DFT results

Task: estimate the r2SCAN+rVV10 result for amorphous Zr0.57Hf0.43Ox (remark: a learned potential made the glass).
Answer: electronic dielectric constant 4.68 and ε_s 24.8